Computed values

AgPtB (space group #164), superlattice with a 4 + 4 repeat by LDA -> density of electronic states g(E) within roughly 0.4 eV on either side of the Fermi level 0.378 states/eV per atom
CrRu₂Zn₂ (space group #139) by HSE06 -> density of electronic states g(E) within roughly 0.4 eV on either side of the Fermi level 0.334 states/eV per atom
BaBiN₃ (space group #221) by r²SCAN+SOC -> density of electronic states g(E) within roughly 0.4 eV on either side of the Fermi level 0.999 states/eV per atom
Pt2InGaSi2 (space group P21/m), 2 + 2 superlattice by PBEsol -> density of electronic states g(E) within roughly 0.4 eV on either side of the Fermi level 0.324 states/eV per atom
Au₂NiGa (space group #139) by r²SCAN -> density of electronic states g(E) within roughly 0.4 eV on either side of the Fermi level 0.479 states/eV per atom
TiCo₂Al₂ (space group #160) by TM -> density of electronic states g(E) within roughly 0.4 eV on either side of the Fermi level 0.928 states/eV per atom, spin polarization P close to the Fermi level -20.43 %, largest single-site spin moment (m_max) 0.833 Bohr magnetons
B2 NiGa (space group Pm-3m) by r²SCAN -> density of electronic states g(E) within roughly 0.4 eV on either side of the Fermi level 0.439 states/eV per atom
Ni₂AlSi₂ (space group #164) by r²SCAN -> density of electronic states g(E) within roughly 0.4 eV on either side of the Fermi level 0.251 states/eV per atom